Simulation summary

bare Mo(110) surface, reaction HfCl4 → HfCl3* + Cl* (dissociative adsorption), 1.12 nm² slab cell by r²SCAN+rVV10 (remark: not checked against measurements) => adsorption energy before reaction (negative if bound) -3.23 eV, reaction energy relative to the separated reactants -3.18 eV, best-site reaction energy, separated reactants to product (best of the sites found) -3.23 eV
Sr substituting for Hf at the 180° domain wall on (010) in ferroelectric orthorhombic (Pca2_1) HfO2, defect of charge -2 at (0, 0, 0) in paraelectric parent coordinates, one per 53 Å² of wall, tetragonal pattern unreversed, polar layers unshifted by r²SCAN+rVV10 (remark: not checked against measurements; uncorrected for its images' field, which can attract the wall) => abs(ΔE) between the two domains 0.000 eV
bare α-Al2O3(0001), surface Al atom (bonded to 3 O, and to C of the adsorbate; 0.3 Å above the adsorbate-free surface's top heavy atom) beside intact adsorbed thiophene, coverage 0.73 per nm² by r²SCAN+rVV10 => Al-O bond distance 1.71 Å, r(Al_surf–C_ads) 2.26 Å
bond scission of adsorbed WOF2 that gives WOF* and F* on tungsten (110) by harmonic transition-state theory on RPBE//rev-vdW-DF2 => log10 k_f(200 °C) in s⁻¹ 11.7, log10 k_f(300 °C) in s⁻¹ 11.9, log10 k_f(400 °C) in s⁻¹ 12.0, log10 of the backward rate constant in site⁻¹ s⁻¹ at 300 °C and unit coverages 9.2, log10 of the reactive sticking coefficient at 300 °C 0.0
Σ3 (112)[1-10] symmetric tilt CSL boundary in CsCl-type RuAl with Al substituted by Si, most stable site, solute coverage of 1 atom per 0.87 nm² by r2SCAN (remark: the host has moments that may be an artifact) => r_min(Si–Ru) measured from the solute 2.50 Å, r_min(Si–Al) measured from the solute 2.96 Å, Bader partial charge of the Si impurity atom 0.58 e, V_Vor(Si solute) 12.8 Å^3
LaNi9Si2 (I41/amd), r2SCAN structure by LAK + Boltzmann transport with a constant mean free path (remark: the same calculation in r2SCAN missed its lab check; so anisotropic that a polycrystal's value can lie far from the mean) => apparent carrier concentration from the magnitude of the mean Hall coefficient at 295 K 13.6 ×10²² cm⁻³, Hall mobility per nm of mean free path at 295 K 0.234 cm2/V·s
amorphous SiO2 surface carrying 4.1 × 10¹⁴ OH/cm², band of the symmetric Si-O stretch of OH bonded to Si (mixed with the motion of the slab's own bonds; one mode per cell) at the reacting site after the step O-H* + SiMe3Cl → O-SiMe3* + HCl, lateral cell size 1.5 nm² by PBEsol (remark: not checked against measurements; one small patch, and a learned potential made the glass; the product may have lower forms) => infrared intensity I_⊥ (per cell, field perpendicular to the surface plane) 0.3 km/mol
STHs (O-O peroxide defect, q = +2) in a-In-Ga-O (In/Ga = 1/5), on atoms up to a few Å from a valence-band-edge O atom initially bound to Ga at 1.86 Å and to In at 2.03 and 2.13 Å by r2SCAN (remark: a learned potential made the glass; not checked against measurements, and a related check on crystals missed; a single hole may be bound too weakly; one site in one model) => effective Hubbard correlation energy U of the defect -0.39 eV
the gas-phase dissociation MgCp(NCO)⁺ → MgCp⁺ + NCO by ωB97M-V//ωB97X-D3(BJ) (remark: not checked against measurements) => E_diss at 0 K 2.48 eV
interstitial H atom beneath the tetragonal WSi2(112) surface with Si termination, most favorable subsurface site in the top 2.15 Å for the most weakly adsorbed atom at a coverage of 9.7 H atoms per nm² (8 per supercell), the rest left on the surface by BEEF-vdW on rescaled rev-vdW-DF2 geometries (remark: the same calculation in rev-vdW-DF2 missed its lab check on pure metals) => E_rel with respect to H_ads 1.23 eV
gas-phase ion-pair formation e⁻ + Ge2H4 → GeH2⁺ (as loosely held pieces) + GeH2⁻ + e⁻, parent molecule: digermene by PBE0-D3(BJ)//ωB97X-D3(BJ) (remark: not checked against measurements) => thermochemical threshold at 0 K 9.59 eV
polar Pca2₁ phase of HfO2 with 3.12 cat.% Te, stress-free, single Hf31TeO64 special quasirandom structure, collective polarization reversal through the nonpolar tetragonal intermediate by r²SCAN+rVV10 (remark: this method missed its lab check; real films switch at far lower fields) => E_c (intrinsic, max. path slope, forward) 23.1 MV/cm, intrinsic switching field from the maximum slope of the energy path, backward 23.1 MV/cm
Si27C18O45H54 model of porous organosilicate glass (SiCOH) with two methyls for every three silicon atoms, reaction Si-CH3 + H2 → Si-H + CH4 of one molecule with one Si-CH3 bond, for one representative 1.84 Å Si–C bond, attacked Si coordinated by 3 O and 1 C, leaving C by 3 H and 1 Si, at 111°, 111° and 112° to the breaking bond by PBE0-D3(BJ) on r²SCAN+rVV10 geometries (remark: not checked against measurements; the glass is a bond-switching model) => energy of the unreacted molecule adjacent to the bond vs. the isolated molecule and guest-free glass -0.06 eV
adsorbate-free β-Si3N4(0001) surface, band of the antisymmetric C-H stretch of CH3 bonded to N (mixed with the symmetric C-H stretch of CH3 bonded to C; the lower in wavenumber of 2 such; 2 modes per cell) at the reacting site after the step Hf(NEtMe)4 → Hf(NEtMe)3* + NEtMe*, lateral cell size 1.5 nm² by PBEsol (remark: not checked against measurements; the product may have lower forms; rough, from few k-points) => in-plane infrared intensity I_x + I_y per cell 81 km/mol
gaseous GaHFCl, name: chlorofluorohydridogallium by r²SCAN-D4//ωB97X-D3(BJ) (remark: not checked against measurements) => adiabatic IE 11.43 eV, EA (adiabatic) 1.25 eV, vertical detachment energy of the anion 2.42 eV
Ruddlesden-Popper Sr2TiO4, (001) film at -3% biaxial strain, space group Cmce by LDA (remark: not checked against measurements) => calculated energy gap 2.35 eV
regular Si-Si bond with added 2 H near the interface of Si4O5N2 on Si(001), distance from interface 1 into the Si: 1.0 Å by r2SCAN (remark: one site in one model; one charge is only metastable; the same calculation in HSE06 missed its lab check) => thermodynamic charge-state transition energy (+2/0) from the top of the silicon valence band -0.25 eV
interstitial Mg in amorphous Si3N4, +2 charge state, Fermi level at the middle of the gap, averaged over supercells using the most stable site in each by HSE06 on r²SCAN geometries (remark: not checked against measurements; a learned potential made the glass; the guest binds to a flaw of the glass in some cells) => E_sol (ref. free Mg atom) -2.12 eV
gas-phase reaction HfMe4 + H2S → HfMe3(SH) + CH4 by ωB97M(2)//PBE0-D3(BJ) (remark: not checked against measurements; the barrier from the reactants' complex may be much higher) => apparent enthalpy barrier of the single step at 298 K, relative to infinitely separated reactants 24.6 kJ mol⁻¹
HCN adsorbed on Ru(0001) precovered with 9.8 CH per nm², 1.02 nm² cell by optB88-vdW//rev-vdW-DF2 (remark: the same calculation in rev-vdW-DF2 missed its lab check on clean surfaces) => energy of adsorption (negative = exothermic) -1.28 eV, ΔΔE_ads vs. clean surface (positive = weaker binding) 0.58 eV
amorphous InGaZnO4 (cooled at 270 K/ps), In atom (bonded to 6 O; 2.86 Å from the defect) at interstitial H (charge -1; as a hydroxyl; nearest metals Zn at 2.5 Å, Ga at 2.6 Å, Zn at 2.6 Å, Ga at 2.8 Å and In at 2.8 Å) by r2SCAN (remark: not checked against measurements; a learned potential made the glass; it may ionize in a larger cell; metals trap two of the electrons, and in HSE06 such forms are almost never as stable as charge +1; without the cell's charged background, about 0.2 eV higher per unit of positive charge; with the core hole its sign may differ) => initial-state In 1s binding energy relative to the average for indium in the defect-free film -0.05 eV, change in the atom's initial-state In 1s binding energy on introducing the defect 0.00 eV
hydrogenated amorphous silicon carbonitride (SiCN:H) with 39% H (modelled as Si36N22C28H54), reaction Si-H + HCl → Si-Cl + H2 of one molecule with one Si-H bond, at one 1.49 Å bond picked as typical, with the attacked Si bonded to 2 H and 2 C, and the leaving H to 1 Si by r²SCAN+rVV10 (remark: barely checked against measurements; the glass is a bond-switching model; probably about 0.2 eV too low, to judge by coupled cluster on molecules) => energy of the activated complex relative to the free gas and the bare glass 0.88 eV, activation barrier ΔE‡ referenced to the molecule's most stable precursor state at the bond 1.50 eV
SiH2I2 on the Mo/Si-terminated (110) surface of tetragonal MoSi2 by rev-vdW-DF2 => adsorption zero-point energy difference, adsorbed minus free state -0.05 eV, net QTAIM charge on the adsorbate -0.58 e, ΔΦ upon adsorption (1 adsorbate per 1.25 nm²) 0.13 eV, wavenumber of the stiffest harmonic adsorbate mode 2093 1/cm
surface-bound SiBr on silicon-terminated Mo3Si(110) by rev-vdW-DF2 => minimum Si(ads)-Si(surf) bond distance 2.49 Å, shortest Si–Mo bond length between adsorbate and surface 2.50 Å, d(Si–Br) in the adsorbate 2.24 Å
fully strained Si0.75Ge0.25(001)-(2×1) on the Si lattice, H-covered, in-plane strain −1.0%, reaction H* + H* → H2(g) (recombinative desorption) at neighbouring atoms of two dimers in one row (Ge-H and Ge-H), 2.36 nm² slab cell by rev-vdW-DF2//r²SCAN+rVV10 (remark: r2SCAN+rVV10 missed its lab check on barriers; one random arrangement of the alloy) => reaction barrier 1.35 eV, overall activation energy, largest rise from any state to a later one, with desorption included 1.54 eV
the reaction SiCl2* → SiCl* + Cl* on Si-terminated C54-TiSi2(111) precovered with 17.6 Si per nm², 1.36 nm² cell by optB88-vdW//rev-vdW-DF2 (remark: the same calculation in rev-vdW-DF2 missed its lab check on clean surfaces' barriers; the surface itself rearranges; the layer rearranges into a lower form than its reference; the layer has a lower arrangement that the search missed; the search may have missed a lower arrangement of the layer) => activation energy (E_a) relative to the adsorbed reactant state 0.91 eV
cyclic adsorbate cyclo[C(CH3)N(CH3)SiHN(CH3)] on an Ir(111) slab by rev-vdW-DF2 => d(Si–H) in the adsorbate 1.51 Å
the reaction Ta((CH3)3CN)(N(CH3)2)(NH2)* + H* → Ta((CH3)3CN)(NH2)* + HN(CH3)2* on N-terminated ε-TaN(10-11) by RPBE//rev-vdW-DF2 (remark: the saddle is only one stage's, and another may be higher; a much lower path may exist; DFT didn't follow the whole path) => ΔE‡ from the separately adsorbed reactants 2.14 eV
trigonal Al3Ni2 (P-3m1), chemical (antisite) disorder, LRO parameter 0.00, ordered = 1, random = 0 by PBEsol (remark: the lattice partly rebuilt itself on relaxing; a cell changed shape, which a film might not allow) => smallest nearest-neighbour separation between nickel atoms 2.30 Å, shortest Ni–Al distance 2.25 Å, smallest nearest-neighbour separation between aluminum atoms 2.46 Å
Si, native Si interstitial (Si_i), most stable configuration of each charge state by DD-r²SCAN => V_rel (q = +2, E_F = VBM) 12.1 Å^3, Ω_rel for q = +2 with E_F at the conduction-band minimum 6.6 Å^3, rate of change of the formation energy with equibiaxial tensile strain in (001), charge +2, Fermi level at the top of the valence band -94 meV/%, slope of defect formation energy vs. tensile strain, uniaxial stress along [110], charge +2, Fermi level at the valence band edge -44 meV/%
the reaction CH2OH* → CHOH* + H* on Al-terminated γ-TiAl(110) by rev-vdW-DF2 (remark: this method missed its lab check) => activation energy (E_a) relative to the adsorbed reactant state 0.89 eV
the Ir adatom on Si-terminated MnP-type IrSi(011), ideal cut, lowest-energy termination by PBEsol + transition-state theory with r²SCAN vibrations (remark: the same calculation in r2SCAN missed its lab check on pure metals' adatoms; the perfect crystal would probably distort at 0 K; a lower path may exist; the crystal distorts easily, so it may depend on the cell; may not be converged with the cell's size) => lg(δD) for surface mass transport parallel to [100], δD in cm³/s, T = 100 °C, stoichiometric crystal -49.1, lg(δD) for surface mass transport parallel to [100], δD in cm³/s, T = 300 °C, stoichiometric crystal -35.1, lg(δD) for surface mass transport parallel to [100], δD in cm³/s, T = 400 °C, stoichiometric crystal -31.2